## the intermediate in the aqueous cleavage of the Ga-N bond of GaF2(H2O)-NHGa(OH)2(H2O) (a cluster model of GaN) by HF with H3O⁺, 3 further explicit waters, etchant at 1 mol/L, its parts already together, a path on which the metal first binds the new group; at this point: with the bond whole and a new group other than water on the metal
ωB97M-V/SMD//B3LYP-D4 results
Wiberg bond order (WBO) of the gallium–nitrogen bond to the leaving group: 0.53
charge of the central Ga in Knizia's intrinsic atomic orbital scheme: 1.42 e
IAO charge q(N) of the leaving atom: -0.95 e